DFT results

| crystal | symmetry | case | theory | remark | E_form [eV atom⁻¹] |
|---|---|---|---|---|---|
| TiWTe2Se2 | - | 2D form | WC | - | -0.51 |
| Al4SbAs3 | P-43m | - | PBE+D3(BJ) | - | -0.33 |
| Pb5Se3Te2 | C2/m | - | PBE | - | -0.50 |
| Ge2STe | P2_1/m | - | r2SCAN+rVV10 | - | -0.13 |
| VNbAg2K4S8 | F222 | - | r²SCAN | - | -1.16 |
| Ga3In2As3Sb2 | Cm | - | MACE-MPA-0 (machine-learned potential) | - | -0.22 |
| Hf3ZrTi2N6 | Pm | - | PBE | doubtful: it includes the strain energy of another functional's geometry | -1.71 |
| ZnCd3TeSe3 | R3m | - | MS2 | doubtful: it includes the strain energy of another functional's geometry | -0.52 |
| FeNi2 intermetallic | I4/mmm | - | PBE | doubtful: it includes the strain energy of another functional's geometry | -0.04 |
| Mg2Cd3O5 | Cm | - | LDA | - | -1.73 |
| CoNiCu intermetallic | C2/m | - | PBEsol | - | 0.05 |
| tantalum niobium phosphide TaNbP2 | Pc | - | r²SCAN | - | -1.07 |